Calculated properties

MnI₂·2H₂O (C2/m) by r²SCAN+U+rVV10 shifted to the HSE06 gap => refractive index at long wavelengths 1.87, electronic permittivity 3.50, refractive index at 589 nm 1.92, birefringence at long wavelengths 0.156, birefringence at 589 nm 0.176, Abbe number 25
Mg₁₄ZnMnO₁₆ (P4/mmm) by r²SCAN+U shifted to the HSE06 gap => refractive index at long wavelengths 1.74, electronic permittivity 3.02, refractive index at 589 nm 1.76, birefringence at long wavelengths 0.009, birefringence at 589 nm 0.010, Abbe number 56
IrBiSb (P2₁/c) by r²SCAN shifted to the HSE06 gap with spin–orbit coupling => refractive index at long wavelengths 5.29, electronic permittivity 28.0, refractive index at 589 nm 4.51, birefringence at long wavelengths 0.507, birefringence at 589 nm 0.685, onset of direct absorption at 1 per μm 0.69 eV
RbNaAt2 (R-3m) by r²SCAN shifted to the HSE06 gap with spin–orbit coupling => refractive index at long wavelengths 1.92, electronic permittivity 3.68, refractive index at 589 nm 2.02, birefringence at long wavelengths 0.008, birefringence at 589 nm 0.010, Abbe number 10
Fr3VCl6·4H2O (Immm) by r²SCAN+U shifted to the HSE06 gap => refractive index at long wavelengths 1.59, electronic permittivity 2.51, refractive index at 589 nm 1.60, birefringence at long wavelengths 0.043, birefringence at 589 nm 0.045, Abbe number 51
InTiIrO₆ (P4₂nm) by r²SCAN shifted to the HSE06 gap => refractive index at long wavelengths 2.71, electronic permittivity 7.37, refractive index at 589 nm 3.51, birefringence at long wavelengths 0.016, birefringence at 589 nm 1.046, onset of direct absorption at 1 per μm 1.69 eV
CsRbF₃ (Cm) by r²SCAN shifted to the HSE06 gap => refractive index at long wavelengths 1.53, electronic permittivity 2.35, refractive index at 589 nm 1.57, birefringence at long wavelengths 0.261, birefringence at 589 nm 0.335, Abbe number 15
CoCr₂SeS₃ (Imm2) by r²SCAN shifted to the HSE06 gap => refractive index at long wavelengths 3.09, electronic permittivity 9.57, refractive index at 589 nm 4.41, birefringence at long wavelengths 0.038, birefringence at 589 nm 0.447, onset of direct absorption at 1 per μm 1.88 eV
Ce2OS2 (Pnma) by r²SCAN shifted to the HSE06 gap => refractive index at long wavelengths 2.24, electronic permittivity 5.03, refractive index at 589 nm 2.35, birefringence at long wavelengths 0.106, birefringence at 589 nm 0.144, onset of direct absorption at 1 per μm 2.47 eV
LaSbO₃ (P2₁/m) by r²SCAN+rVV10 shifted to the HSE06 gap => refractive index at long wavelengths 2.28, electronic permittivity 5.19, refractive index at 589 nm 2.46, birefringence at long wavelengths 0.183, birefringence at 589 nm 0.443, onset of direct absorption at 1 per μm 2.36 eV
C12H16O5 (P-1) by r²SCAN+rVV10 shifted to the HSE06 gap => refractive index at long wavelengths 1.66, electronic permittivity 2.77, refractive index at 589 nm 1.69, birefringence at long wavelengths 0.203, birefringence at 589 nm 0.224, Abbe number 36
Tl2NiAsF6 (P-1) by r²SCAN+U shifted to the HSE06 gap => refractive index at long wavelengths 1.93, electronic permittivity 3.73, refractive index at 589 nm 2.09, birefringence at long wavelengths 0.141, birefringence at 589 nm 0.368, onset of direct absorption at 1 per μm 2.20 eV